Simulation summary

Q: What does r2SCAN give for hexagonal AlC₂ClSc₂Ta₂ in No. 194?
A: The volume is 15 Å3/atom.

Task: estimate the HSE06 result for tetragonal AsGe₂O₁₂RbSr₂Y₂ in No. 142.
Answer: calculated band gap 4.9 eV

Q: What does r2SCAN+rVV10 give for gamma-MnSe?
A: The largest atomic magnetic moment is 4.24 μ_B, the magnetization is 0.00 T and the FM stabilisation energy against the most favourable competing order is -131 meV per magnetic atom.

Q: What does Boltzmann equation in r2SCAN+rVV10 give for monoclinic Cd₂Hg₂Se₃Te in No. 5 (temperature: 300)?
A: The BTE-calculated mean phonon thermal conductivity κph at 300 K using the r²SCAN functional is 0.46 W m-1 K-1, the lattice thermal conductivity along the least conductive direction at 300 K (BTE, r2SCAN) is 0.44 W m-1 K-1, the ratio of κL in the most conductive direction to that in the least conductive at 300 K (Boltzmann transport, r²SCAN) is 1.06, the r2SCAN BTE mode-averaged phonon linewidth normalized by frequency at 300 K is 7.78 % and the fractional contribution of intermode tunnelling to κph at T = 300 K from the phonon Boltzmann equation in r2SCAN is 22.77 %.

Task: estimate the r2SCAN result for rhombohedral CdO₂Sr(101̄4) surface in No. 166.
Answer: specific surface energy 0.6 J/m2

Q: What does r2SCAN give for Mn4Fe10Si4Bi5 in Cmmm?
A: The magnetic moment per atom is 1.7 μ_B/atom.

Task: estimate the r2SCAN result for tetragonal As₂MoSi₄Zr₂ in No. 139.
Answer: modulus of elasticity in shear 91 GPa and modulus of elasticity in tension 222 GPa

Task: estimate the r2SCAN+rVV10 result for rhombohedral ordered Cd₀.₇₅Zn₀.₂₅O in No. 166.
Answer: formation enthalpy -1.4 eV per atom

Task: estimate the r2SCAN result for monoclinic BaSc₆Te₈ in No. 10.
Answer: modulus of elasticity in shear 24 GPa and modulus of elasticity in tension 60 GPa

Task: estimate the r2SCAN+U result for hexagonal CeO₄P (remark: the magnetic order is undecided).
Answer: magnetic moment per atom 0.1 μ_B/atom

Q: What does a hydrogen-like model (on r2SCAN+rVV10's band mass) give for the point defect Cl_Te in tetradymite-type Bi₂SeTe₂ in No. 166 (remark: a hydrogen-like estimate)?
A: The depth of the deepest CTL from the closest band edge (HSE06 hybrid functional) is 0.00 eV and the EC − ED for Cl (HSE06) is 0.00 eV.

Q: What does PET-MAD give for cubic In₈NiTe₆(100) surface in No. 225?
A: The E_ads(CO₂, molecular) (MLIP energies and geometries) is -0.37 eV.